Simulation summary

formula & system & method & remark & result \\
\hline
Si dangling bond back-bonded to three O atoms near the SiO2/Si(001) interface & 3.1 Å into the amorphous SiO2 from interface 1, total charge 0, reaction: Si-H + H2O → Si-OH + H2 & r2SCAN+rVV10 & one path at one site in one model; not checked against measurements & forward barrier 1.68 eV; reverse barrier 2.41 eV; reaction energy (final less initial state) -0.73 eV \\
gaseous IrCp(C2H4)(CO) & name: carbonyl(cyclopentadienyl)(ethylene)iridium & binary-encounter-Bethe (BEB) theory on G0W0 levels//ωB97X-D3(BJ) & not checked against measurements & total electron-impact ionization cross section at 8 eV 0.0984 Å²; total electron-impact ionization cross section at 10 eV 1.09 Å²; total electron-impact ionization cross section at 12 eV 2.79 Å²; total electron-impact ionization cross section at 15 eV 5.78 Å²; total electron-impact ionization cross section at 20 eV 11.7 Å²; total electron-impact ionization cross section at 30 eV 20.2 Å² \\
bare Al(111) & band of the symmetric N-C stretch of CH3 bonded to N (one mode per cell) at the reacting site before the step SiMe3* → SiMe2* + Me* (earlier: SiMe3(NMe2) dissociates at its bond to NMe2), 1.1 nm² cell & r2SCAN+rVV10 & - & mean length of the stretching bonds 1.474 Å; Cartesian force constant between the bond's two atoms (along the bond) 17.3 eV/Å² \\
gas-phase dissociative electron attachment e⁻ + P(OH)(OiPr)2 → P(OiPr)2 + OH⁻ & - & PBE0-D3(BJ)//ωB97X-D3(BJ) & not checked against measurements & thermochemical threshold energy at 0 K 2.71 eV \\
monoclinic gallium oxide & nearest-neighbor Sn_Ga–Be_Ga pair, global-minimum configuration found for each charge state & r2SCAN meta-GGA & the supercell may bias an open shell's anisotropy; not checked against measurements & slope of the formation energy with tensile biaxial strain in the (001) plane (charge +1, Fermi level at the valence band top) 28 meV/%; slope of the formation energy with tensile strain under uniaxial stress along [100] (charge +1, Fermi level at the valence band top) 11 meV/% \\
perovskite SrZrO3 with 1 Mg and 2 Nb both substituting for Zr per 8 formula units & most stable ordering found, relaxed to zero stress, space group P-1, pc axes ordered a ≤ b ≤ c, single domain at 0 K, clamped lattice & DFT-LDA & the same calculation in r2SCAN+rVV10 missed its lab check & mean static permittivity 40.1; static permittivity along a 40.9; static permittivity along b 42.1; static permittivity along c 37.2 \\
the aqueous oxidation of the Si-Si bond of Si(SiH3)(OH)2-SiH3 (a cluster model of silicon) by HO2⁻ & no further explicit waters, etchant at 1 mol/L, multistep oxidation & DLPNO-CCSD(T)/CBS//B3LYP-D4 plus ωB97M-V/SMD solvation & this method missed its lab check; with so few waters the separated reactants lie too high, so the etchant seems too reactive & Gibbs energy of the reactant complex relative to the separated reactants (25 °C) -28.3 kJ/mol; Gibbs energy of the first transition state relative to the separated reactants (Si-O forms and H transfer, 25 °C) 2.0 kJ/mol; Gibbs energy of the intermediate relative to the separated reactants (adduct, 25 °C) -32.2 kJ/mol; Gibbs energy of the second transition state relative to the separated reactants (Si-O forms, Si-Si breaks and O-O breaks, 25 °C) -27.7 kJ/mol; Gibbs energy of the product complex relative to the separated reactants (25 °C) -588.7 kJ/mol \\
gaseous Fe(CO)(NO)2 & name: carbonyldinitrosyliron & binary-encounter-Bethe (BEB) theory on G0W0 levels//ωB97X-D3(BJ) & not checked against measurements; spin-contaminated & peak total electron-impact ionization cross section 13.3 Å²; electron energy at the peak of the ionization cross section 98 eV \\